Simulation summary

fluorinated monoclinic HfO2(-111), with 18.3 F per nm², one impact of a neutral 25 eV F atom, incident along the normal, aimed at a point 0.1 Å from the highest Hf atom, on a line that passes 0.54 Å from F 1.8 Å above the top and 0.10 Å from Hf at the top, slab at 0 K, at the moment of the greatest force on the projectile; RPBE on r2SCAN geometries (remark: not checked against measurements; one trajectory, not a mean); E_pot − E_pot(slab at rest, projectile at ∞): 10.88 eV
α-quartz SiO2(0001) with 9.7 geminal silanols per nm² and an OH-for-Cl exchange density of 9.7 nm⁻², one impact of a neutral 25 eV Ar atom, perpendicular incidence, path 1.93 Å from Cl lying 0.7 Å above the top and 0.54 Å from O lying 1.4 Å below the top, slab temperature 0 K, at the time of largest force on the projectile; r2SCAN (remark: not checked against measurements; one trajectory, not a mean); E_pot − E_pot(slab at rest, projectile at ∞): 10.77 eV